1. Si4 V1 W1 (Cmmm, no. 65), uniaxially strained by +1% along [100], zero transverse strain: DFT-PBEsol density of states within about 0.2 eV of the Fermi level 0.330 states/eV per atom, energy relative to the unstrained cell 1.767 meV/atom, uniaxial stress, positive in tension 4.434 GPa
2. Ni1 Si2 Ti1 (P4/mmm, no. 123), biaxial ε$_{∥}$ = -0.75%, (110) plane: PET-OMAD-S (machine-learned potential) volume 12.2 Å³/atom